First-principles data

When the third intermediate in the aqueous cleavage of the Si-Si bond of SiF3-Si(OH)3 (a cluster model of silicon) by HF2⁻ (3 further explicit waters, etchant at 1 mol/L, associative path; at this point: with the bond broken and a new group on the center) is calculated with ωB97M-V/SMD//B3LYP-D4, the intrinsic atomic orbital charge on the central Si is 2.10 e and the intrinsic atomic orbital charge on the leaving Si is 0.84 e.
We ran r2SCAN on an O atom (bonded to 2 Ga and 1 Zn; 3.56 Å from the defect) at interstitial H (charge -1; as a hydroxyl; nearest metals Ga at 2.4 Å, Ga at 2.5 Å, Ga at 2.6 Å, Ga at 3.0 Å and In at 3.1 Å) in amorphous oxide with a metal composition of In:Ga:Zn = 1:4:1 (remark: not checked against measurements; a learned potential made the glass; metals trap two of the electrons, and in HSE06 such forms are almost never as stable as charge +1; without the cell's charged background, about 0.2 eV higher per unit of positive charge; with the core hole its sign may differ) and found that its initial-state O 1s binding-energy shift (relative to its element's mean in the defect-free film) is -0.29 eV and its initial-state O 1s binding-energy shift (relative to the same atom without the defect) is 0.05 eV.
We ran r²SCAN+rVV10 on the etch step (*O)3Si(CH3) + Cl(g) → (*O)3Si(CH2•) + HCl(g) (Cl• taking H) on α-cristobalite SiO2(101) with 4.9 single silanols per nm² (1.63 nm² cell) and found that its highest occupied level of the slab (after the step, with any gaseous product gone, relative to vacuum) is -6.41 eV, its lowest unoccupied level of the slab (after the step, with any gaseous product gone, relative to vacuum) is -3.18 eV and its change in the cell's outward dipole (after the step, with any gaseous product gone, from the surface before the step) is 0.00 e Å.
We ran r2SCAN on a Ga atom (bonded to 4 O at 1.82 to 1.87 Å) (the lower in coupling of 2 such) in amorphous oxide with a metal composition of In:Ga:Zn = 1:2:1 (defect-free, melt-quenched sample 7) (remark: such values missed their lab check; a learned potential made the glass) and found that its quadrupole coupling C_Q of ⁷¹Ga is 10.0 MHz and its field-gradient asymmetry η is 0.28.
We ran PBEsol on rescaled r²SCAN geometries on interstitial S in TiSi2 (Fddd) (another low site, S takes a site of Si and pushes that atom out, S next to 5 Ti and 7 Si, host Si displaced off the lattice sites, 0.06 Å from the nearest ideal Si site) (remark: not checked against measurements; the lowest interstitial has a host atom off its site, which may take a high barrier to reach) and found that its relative energy (above r2SCAN's most stable site, which has S next to 5 Ti and 4 Si, host Si displaced off the lattice sites; without zero-point energy) is 0.06 eV.
When the C₂H₄⁺ + Pt(CO)₂ + 2e⁻ fragmentation channel of gas-phase Pt(C₂H₄)(CO)₂ under electron impact is calculated with CCSD(T)//ωB97X-D3(BJ) (remark: not checked against measurements), the thermochemical threshold energy at 0 K is 11.48 eV.
When the reaction Ga-N-H* + SiH2I2 → Ga-N-SiH2I* + HI (next cycle's ligand exchange; following N-H* + GaMe3 → N-GaMe2* + CH4 and then N-GaMe2* + NH3 → N-GaMe(NH2)* + CH4 and then N-GaMe(NH2)* + NH3 → N-Ga(NH2)2* + CH4; the grafted Ga is bonded to one N and one NH2 of the surface) on β-Si₃N₄(0001) functionalized with 6.0 NH₂ and 6.0 NH per square nanometer (cell area 1.50 nm²) is calculated with transition-state theory on rev-vdW-DF2//r²SCAN+rVV10 (remark: r2SCAN+rVV10 missed its lab check on barriers; a higher saddle may lie on the way), the log10 of the rate of crossing the barrier in s⁻¹ (from the gas at 1 Torr, per free site, 400 °C) is 1.2, the log10 of the rate constant of crossing the barrier in s⁻¹ (from the adsorbed state, 100 °C) is -5.5, the log10 of the rate constant of crossing the barrier in s⁻¹ (from the adsorbed state, 200 °C) is -1.7, the log10 of the rate constant of crossing the barrier in s⁻¹ (from the adsorbed state, 300 °C) is 0.9 and the log10 of the rate constant of crossing the barrier in s⁻¹ (from the adsorbed state, 400 °C) is 2.7.
When an In vacancy near the interface of In₀.₅Ga₀.₅As strained in-plane to the InP(001) lattice (8.1 Å inside the In₀.₅Ga₀.₅As layer from interface no. 1, 4-fold As coordination) is calculated with HSE06 (remark: one site in one model; one charge is only metastable; this method missed its lab check), the vertical level above valence band of In0.5Ga0.5As (charge -2 to -3) is 0.87 eV, the relaxation energy after the vertical transition (charge -2 to -3) is 0.28 eV, the vertical level above valence band of In0.5Ga0.5As (charge -3 to -2) is 0.41 eV, the relaxation energy after the vertical transition (charge -3 to -2) is 0.17 eV and the mass-weighted displacement ΔQ between the charge states (-2/-3) is 4.3 amu^½ Å.